Relaxed structures from a DFT study of a recoiling N atom in BN; hexagonal BN structure, bonded to 3 B, 192-atom cell at 0 K, at r2SCAN+rVV10's lattice, 3° from pointing at a bonded neighbour, on a line that passes 0.1 Å from the B atom 1.4 Å ahead

They can include metastable forms, forms that only their symmetry keeps from distorting, and reference structures, such as a clean host or a free molecule. Many lattices were held, and may come from another functional. Learned potentials proposed many of the starting structures, and made any amorphous part.

A supercell after a recoil (96 B and 96 N atoms), relaxed in r2SCAN:
192
Lattice="0 0 12.9958 7.4954 8.6549 6.4979 -7.4954 8.6549 6.4979" pbc="T T T"
B -0.168 1.322 1.637
N -0.181 1.34 4.883
B -0.174 2.791 4.884
B 2.324 2.79 4.885
N -1.427 3.502 4.881
N 1.073 3.5 4.885
B -3.91 4.966 4.877
B -1.407 4.967 4.88
B 1.075 4.953 4.881
B 3.558 4.97 4.881
N -2.668 5.679 4.879
N -0.167 5.67 4.88
N 2.316 5.673 4.88
N 4.821 5.682 4.88
B -0.168 1.323 8.124
N -0.169 2.764 8.139
N 2.33 2.764 8.147
B -1.418 3.486 8.134
N -3.917 4.926 8.124
N -5.166 7.09 8.136
B -6.414 7.812 8.135
B -3.915 7.811 8.146
N -6.415 9.254 8.136
N -3.917 9.254 8.143
B -5.165 9.976 8.129
B -2.666 9.974 8.147
B 1.081 3.487 8.154
N -1.418 4.927 8.163
N 1.082 4.928 8.185
N 3.58 4.927 8.177
B -2.667 5.648 8.15
B 2.33 5.65 8.194
B 4.829 5.647 8.159
B -0.169 5.651 8.189
N -2.668 7.09 8.167
N -0.17 7.09 8.242
N 4.83 7.091 8.181
B -1.417 7.811 8.19
B 1.079 7.812 8.226
B 3.577 7.811 8.196
B 6.078 7.812 8.151
N -1.418 9.254 8.18
N 3.579 9.254 8.198
N 6.078 9.255 8.159
B -0.168 9.974 8.191
B 2.326 9.975 8.196
B 4.828 9.977 8.159
N 2.332 7.09 8.254
N 1.081 9.256 8.25
N -0.166 1.363 11.386
B -0.169 2.805 11.383
B 2.323 2.801 11.38
N -1.416 3.525 11.383
N 1.084 3.537 11.38
B -3.922 4.951 11.378
B -1.421 4.962 11.38
B 1.078 4.975 11.377
B 3.572 4.955 11.376
N -2.669 5.68 11.378
N -0.163 5.691 11.377
N 2.349 5.718 11.375
N 4.799 5.712 11.376
B -5.174 7.114 11.382
B -2.668 7.12 11.377
B -0.164 7.123 11.375
B 2.332 7.132 11.373
B 4.817 7.124 11.376
N -6.434 7.836 11.382
N -3.921 7.838 11.38
N -1.409 7.844 11.375
N 6.032 7.844 11.379
N 1.117 7.853 11.373
B -6.42 9.279 11.383
B -3.921 9.281 11.38
B -1.423 9.287 11.375
B 1.07 9.294 11.371
B 3.575 9.279 11.374
B 6.078 9.286 11.38
N -5.173 9.997 11.383
N -2.67 10.005 11.377
N -0.167 10.006 11.372
N 2.344 9.971 11.37
N 4.809 9.968 11.376
B 2.338 11.447 11.372
B 4.822 11.447 11.376
B -2.675 11.453 11.376
B -0.172 11.455 11.372
N -3.924 12.168 11.38
N -1.42 12.171 11.374
N 1.087 12.16 11.372
N 3.578 12.162 11.373
B -1.429 13.621 11.376
B 1.082 13.614 11.375
N -0.169 14.333 11.377
N 2.33 14.334 11.376
B 2.331 5.649 14.549
N -0.17 7.09 14.503
N 2.332 7.09 14.489
B 1.079 7.812 14.518
B 3.577 7.811 14.546
N 1.081 9.256 14.494
N 3.579 9.254 14.544
B 2.326 9.975 14.546
N -0.168 2.764 14.617
N 2.33 2.764 14.606
B -1.418 3.486 14.615
B 1.081 3.486 14.598
N -3.917 4.927 14.62
N -1.418 4.927 14.583
N 1.082 4.928 14.561
N 3.58 4.927 14.565
B -2.667 5.649 14.595
B 4.829 5.647 14.584
B -0.168 5.651 14.557
N -5.166 7.091 14.619
N -2.668 7.09 14.58
N 4.829 7.091 14.562
B -6.414 7.812 14.623
B -3.916 7.811 14.606
B -1.417 7.811 14.556
B 6.078 7.812 14.598
N -6.415 9.255 14.625
N -3.917 9.254 14.61
N -1.418 9.254 14.564
N 6.077 9.255 14.593
B -5.165 9.976 14.628
B -2.666 9.974 14.6
B -0.168 9.974 14.553
B 4.827 9.976 14.587
N -2.667 11.417 14.618
N -0.169 11.418 14.578
N 2.329 11.418 14.569
N 4.828 11.418 14.6
B -3.916 12.139 14.642
B -1.418 12.138 14.611
B 1.08 12.139 14.587
B 3.578 12.139 14.6
N -1.418 13.581 14.636
N 1.08 13.581 14.607
B -0.169 14.302 14.624
B 2.329 14.303 14.62
N -0.169 15.745 14.638
N 1.074 7.843 17.079
B -5.164 7.128 17.878
B -2.653 7.133 17.876
B 4.806 7.134 17.877
B -0.111 7.159 17.873
B 2.259 7.159 17.875
N -6.416 7.848 17.88
N -3.918 7.849 17.878
N 6.075 7.848 17.881
N -1.424 7.856 17.875
N 3.575 7.854 17.877
B 1.074 9.21 17.875
B -6.417 9.292 17.882
B -3.92 9.292 17.879
B -1.426 9.29 17.876
B 3.578 9.289 17.878
B 6.077 9.291 17.883
N -5.171 10.017 17.881
N -2.68 10.02 17.877
N -0.185 10.007 17.875
N 2.333 10.002 17.876
N 4.834 10.015 17.882
B -0.175 11.432 17.875
B 2.323 11.427 17.875
B -2.673 11.453 17.876
B 4.827 11.452 17.88
N -3.924 12.185 17.876
N -1.431 12.182 17.875
N 1.073 12.168 17.875
N 3.576 12.169 17.877
B -1.425 13.616 17.876
B 1.075 13.601 17.876
N -0.184 14.335 17.876
N 2.322 14.331 17.878
B -0.182 15.766 17.877
N 1.072 7.843 18.669
N -2.667 11.418 21.124
N 4.828 11.419 21.141
B -3.916 12.139 21.1
B -1.417 12.138 21.128
B 3.577 12.139 21.139
N -1.418 13.581 21.104
N 1.08 13.582 21.134
B -0.169 14.303 21.119
B 2.329 14.303 21.124
N -0.169 15.746 21.11
N -0.169 11.418 21.161
N 2.329 11.418 21.169
B 1.08 12.139 21.152
B -0.173 15.781 24.377
